Calculated properties

BaSrMg (space group F4̄3m) | r2SCAN | crystallographic density Dx 2.602 g/cm³ | nearest-neighbor distance averaged over all atoms 3.725 angstrom | lattice parameter a 8.601 angstrom | average nearest-neighbor distance at the 8-coordinate Mg site 3.725 angstrom
Ti₃W₅ (space group C2) | r2SCAN | crystallographic density Dx 13.84 g/cm³ | nearest-neighbor distance averaged over all atoms 2.691 angstrom | lattice parameter a 5.479 angstrom | length of lattice vector b 8.994 angstrom | c lattice constant 5.488 angstrom | conventional-cell β 109.4 °